Calculated properties

Ta(110) with its terrace covered by 0.8 F per nm², etch step *TaF2 + *F → TaF3(g) (the Ta is an adatom, and takes F from the terrace), 1.23 nm² slab cell by rev-vdW-DF2//r2SCAN+rVV10 (remark: not checked against measurements; a structure isn't fully relaxed) → overall barrier including desorption (largest rise from any state to a later one) 4.02 eV
Si dangling bond (three O back bonds) near the interface of SiO$_2$ with the polar faces of 4H-SiC, 4.6 Å into the amorphous SiO2 from interface 1, the Si face, (0001), of 4H-SiC against SiO2, total charge 0, reaction: Si-H + H2S → Si-SH + H2 by HISS (remark: one path at one site in one model; an end point may not be fully relaxed; the path dips below its end; the products have a lower arrangement; not checked against measurements) → ΔE of the final state (reference: passivated site alone at q = 0 and free H$_2$S) 0.24 eV
O vacancy close to the In$_{0.5}$Ga$_{0.5}$As(110)/Al$_2$O$_3$ interface, 4.2 Å into the amorphous Al2O3 from interface 2, the lower (110) face of In0.5Ga0.5As against Al2O3, at a site bonded to 3 Al by DFT-HSE06 (remark: one site in one model; one charge is only metastable; includes a wider rearrangement of the stack; a lower structure may be missing; this method missed its lab check) → +2/0 CTL referenced to the VBM of amorphous Al$_2$O$_3$ 4.15 eV, thermodynamic transition level (+2/0), energy below the conduction band minimum of amorphous Al$_2$O$_3$ 1.29 eV
AlH(CH3) adsorbed on Al/Ni-terminated NiAl(110) precovered with 22.4 Ni per nm², 0.94 nm² cell by r2SCAN+rVV10//rev-vdW-DF2 (remark: the same calculation in rev-vdW-DF2 missed its lab check on clean surfaces; may include the slab's own magnetism; an adsorbed state may be short-lived) → formation energy relative to Al(s) and CH$_4$(g) -1.40 eV, ΔE$_{ads}$ relative to the clean surface (positive = weaker adsorption) -0.73 eV
scandium and tungsten co-doped ZrO$_2$, monoclinic P21/c polymorph, 12.5% and 6.25% of cation sites respectively, zero pressure, one Zr$_{26}$Sc$_4$W$_2$O$_{64}$ SQS by DFT-PBEsol (remark: not checked against measurements) → shortest axis of the pseudocubic unit cell 5.104 Å, intermediate edge length of the pseudocubic cell 5.190 Å, longest edge of the pseudocubic cell 5.269 Å
clean (10$\bar{1}$0) surface of GaN, P atom (bonded to 3 H, and to Ga of the surface) of intact adsorbed PH3, adsorbed at an areal density of 1.01/nm² by HSE06 ΔSCF on r2SCAN+rVV10 geometries (remark: its lab check passed, but had no case like this) → P 2p3/2 BE (vs. E$_{vac}$ of the adsorbate-free surface, one-point calibration to experiment) 136.88 eV
amorphous phase of CaMgSi$_2$O$_6$, reaction Mg-O + NH3 → Mg-NH2 + H-O of one molecule with one Mg-O bond, at one 2.19 Å bond picked as typical, with the attacked Mg bonded to 6 O, and the leaving O to 1 Si, 2 Mg and 1 Ca at angles of 93°, 113° and 138° to the bond by transition-state theory on r2SCAN+rVV10 (remark: not checked against measurements; a learned potential made the glass; other bonds change too; may be several orders of magnitude too high; the search is unsure in glasses with a metal; no tunnelling or back reaction) → log10 of the number of reactions per bond per second at 25 °C when equilibrated with the gas at 1 bar -21.9
indium aluminum phosphide (InAlP$_2$) (P$\bar{4}$m2), As interstitial (As$_\text{i}$) by DFT-HSE06 (remark: a lower state may be missing; this method missed its lab check on levels) → ZPL energy for hole capture by the 0 charge state 1.18 eV, Franck-Condon shift d$_{FC}$ for capture of a hole by a center of charge 0 0.93 eV
bare Cu(111), surface Cu atom (bonded to 9 Cu, and to C of the adsorbate; level with the adsorbate-free surface's top heavy atom; one of 3 alike) beside the adsorbed product of the step Ni(CO)4 → Ni(CO)3* + CO*, coverage 1.14 per nm² by r2SCAN ΔSCF on r2SCAN+rVV10 geometries (remark: its lab check passed, but had no case like this; the product may have lower forms) → BE(Cu 2p3/2) relative to the Fermi edge with single-line experimental calibration 933.02 eV, Cu 2p3/2 core-level shift with respect to the substrate line 0.21 eV, initial-state contribution to the Cu 2p3/2 core-level shift relative to the substrate peak 0.25 eV, Cu 2p3/2 XPS shift due to final-state effects, measured from the substrate's own peak -0.04 eV
O-site C with added H close to the a-HfO$_2$/a-InGaZnO$_4$ interface, 6.1 Å into the a-InGaZnO$_4$ from interface 1 by DFT-HSE06 (remark: one site in one model; shallow levels aren't counted; the passivant doesn't stay bonded at the defect; includes a wider rearrangement of the stack; its depth differs with its charge) → stable charge state across the a-InGaZnO$_4$ band gap 7 e
Si$_3$H$_8$(ads) → SiH$_3$SiHSiH$_3$(ads) + H(ads) on Si-terminated tetragonal WSi$_2$(112), CH$_3$-precovered at 4.8 nm⁻², slab cell with a surface area of 1.24 nm² by rev-vdW-DF2 (remark: this method missed its lab check on clean surfaces' barriers; the barrier may be too high, as the path starts above the reactants' lowest state; the surface itself rearranges; the layer rearranges into a higher form than its reference, and a lower one may exist) → E$_{TS}$ − E$_{IS}$, with the adsorbed reactant as initial state 1.29 eV, transition-state energy relative to the gas-phase reactant 0.92 eV, ΔE$_a$,app (covered − clean), with gas-phase reference states 1.15 eV
SiCl$_2$OCH$_3$(ads) → CH$_3$O(ads) + SiCl$_2$(ads) on HfSi(210) (Si termination, cell axes b < c < a) by r2SCAN+rVV10//rev-vdW-DF2 (remark: the same calculation in rev-vdW-DF2 missed its lab check) → E$_{TS}$ − E$_{IS}$, with the adsorbed reactant as initial state 0.74 eV
TiSi2 (Cmcm), interstitial Mo by PBEsol on r2SCAN geometries (remark: not checked against measurements) → solution energy of Mo relative to bulk Mo 3.94 eV
rhombohedral BaTiO$_3$, B on the O site (BO), atoms exchanged with reservoirs of the pure elements by DFT-HSE06 (remark: an unsure finite-size correction; not checked against measurements) → midgap formation energy 0.60 eV, preferred defect charge q with the electron chemical potential at mid-gap 5 e, E$_f$(q = +5, E$_F$ = E$_{VBM}$) -9.80 eV
solid Al(CNtBu)(tBu)3, molecular solid, space group: P21/c, formula units per primitive cell: 8 by rev-vdW-DF2 → calculated density 0.961 g/cm3, cell edge length parallel to the unique axis 12.100 Å
monoclinic ZrO$_2$, Cl–Si complex (ClO–SiZr), charge 0, spin 1/2, on the O site with 3 Zr at a mean 2.09 Å, about C1 symmetry, nucleus: Zr with 7 O at 2.05 to 2.32 Å, 5.65 Å from the atom with the most spin by DD-PBE0 on HSE06 geometries (remark: not checked against measurements; this charge is never the stable one) → C$_Q$(⁹¹Zr) -26.0 MHz